Compound; Case; Theory; Remark; Result
a Si dangling bond (backed by three Si) near the interface of SiO2 on Si(001) (model 3); 0.8 Å into the Si from interface 2, total charge +1, reaction: Si-H + H on an anion → bare Si + H2; HSE06 hybrid DFT; "one path at one site in one model; the H2 is bound to the site; the reactants have a lower arrangement; this method missed its lab check"; ΔEIS relative to a lone neutral dangling bond, H2 gas and a hole at Ev of Si 0.08 eV
Si(001)/Si4O5N2 interface; Si dangling bond (backed by three Si, a centre of the Pb family) near the interface, 0.9 Å into the Si from interface 1, total charge +1, reaction: Si-H + H on an anion → bare Si + H2; HISS; "one path at one site in one model; the H2 is bound to the site; the same calculation in HSE06 missed its lab check"; "ΔEIS relative to a lone neutral dangling bond, H2 gas and a hole at Ev of Si -0.83 eV; transition-state energy ETS referenced to an isolated neutral DB, H2(g) and a hole at the silicon valence band edge 0.38 eV; FS energy vs. bare neutral DB, H2(g) and a hole at the Si VB edge 0.09 eV"